Simulation summary

Task: estimate the r2SCAN molecular dynamics result for a lattice O atom given an initial recoil energy in hafnium oxide HfO2 (monoclinic baddeleyite structure, axes a < b < c, β = 99°, bonded to 3 Hf, 192-atom cell at 0 K, kicked along [1 -0.98 0.34], 17° from pointing at a bonded neighbour, on a line that passes 0.6 Å from the Hf atom 2.0 Å ahead, one trajectory after a recoil of 42.8 eV) (remark: the pseudopotentials are a few % off in the closest collision).
Answer: kinetic energy of the primary knock-on atom at 311.56 fs 0.01 eV, kinetic energy of the primary knock-on atom at 469.05 fs 0.01 eV and kinetic energy of the primary knock-on atom at 701.54 fs 0.01 eV